First-principles data

According to PW91, Pt2ZnAg [P4/mmm] has an electronic DOS in a window of about ±0.4 eV centered on the Fermi energy of 0.457 states/eV per atom.

When ZnO (P63mc) is measured, the ionisation energy is 7.7 eV (hole-blocking layer, quoted as HOMO level). At the HSE06@PBE level, a (110) slab of B3 zinc(II) oxide (11.5 Å thin film) shows an ionization potential (IP) of 7.5 eV.

At the revPBE level, a (001) slab of C54 titanium digermanide [Fddd, no. 70] (11.0 Å thin film) shows an electronic DOS in a window of about ±0.2 eV centered on the Fermi energy of 0.751 states/eV per atom.

According to HSEsol, a (11-20) slab of O3-type sodium thiochromite (7.1 Å thin film) has an EA of 3.8 eV.

At the r²SCAN level, a neutral B-on-P antisite in B3NP2 [Imm2] (30-atom cell, from the pure elements) shows a defect formation enthalpy ΔH$_f$ of 2.5 eV.

Experimentally, Fe (Im-3m) has a mean surface energy of 2 J/m². According to EAM (force field), a (001) slab of elemental iron [Fm-3m, no. 225] (5.1 Å thin film) has a specific surface energy of 1.5 J m⁻².

According to r²SCAN, MoSiC$_2$ [P3m1, no. 156] has a lattice parameter a of 3.112 Å, a unit-cell edge length c of 5.543 Å, a density of 5.290 g cm⁻³, an average nearest-neighbor distance of 1.930 Å and a smallest interatomic separation of 1.883 Å.

At the PBEsol level, a (110) slab of indium sesquioxide [C2/m, no. 12] (6.4 Å thin film) shows a specific surface energy of 0.9 J m⁻².

At the PBEsol level, a neutral missing Lu atom in LuNiP [F-43m, no. 216] (24-site supercell) shows an average outward breathing displacement of the defect's nearest neighbours of -0.926 Å and a max. displacement of host atoms of 0.926 Å.

At the PBEsol level, calcite-type VBO3 [R-3c] shows an electronic DOS in a window of about ±0.4 eV centered on the Fermi energy of 0.436 states/eV per atom, a spin polarization around the Fermi energy of 100 % and a maximum site-projected spin moment of 1.902 μ_B.

According to PBEsol, CsCl-type CaCd has a formation energy from the elements of -0.4 eV atom⁻¹.

According to PBE, substitutional Si on the Al site in AgPdAl$_2$ [Fm-3m, no. 225] (x_Si = 6.25%) has a lattice parameter a of 6.274 Å, a doped-site bond distance d$_{avg}$, averaged over the 8 nearest neighbours of 2.728 Å and a ΔV/V (per-atom volumes) of 0.221 %.